Computed values

ZrSSe [Pmn2<sub>1</sub>, #31] was studied in optB86b-vdW, where its hole mass (harmonic mean over directions) equals 0.311 m_e.